DFT results

formula  case  method  remark  lower limit of log10 of the uptake-rate ratio Ru(0001)/SiOCH at 150 °C  lower limit of log10 of the uptake-rate ratio Ru(0001)/SiOCH at 250 °C  lower limit of log10 of the uptake-rate ratio Ru(0001)/SiOCH at 350 °C  upper bound on log10 of the uptake-rate ratio, Ru(0001) to SiOCH, at 150 °C  upper bound on log10 of the uptake-rate ratio, Ru(0001) to SiOCH, at 250 °C  upper bound on log10 of the uptake-rate ratio, Ru(0001) to SiOCH, at 350 °C
bare Ru(0001) versus methylated amorphous SiO2 (SiOCH model) with 2.8 Si-CH3 per nm² and 1.4 OH per nm²  initial uptake of tricarbonyl(1,3-cyclohexadiene)ruthenium with no inhibitor, p_precursor = 10 Pa  transition-state theory on r2SCAN+rVV10 (no better than guessing on published processes)  this method missed its lab check on sticking probabilities; first steps on ideal surfaces, not a film's selectivity; one patch of a glass that a learned potential made; the limits are for a further step that takes 1 s or no time; the slab may have a lower form; this approach missed its lab check on selectivity; uptake on Ru(0001) may be too high  14.6  13.1  12.0  15.6  15.1  13.5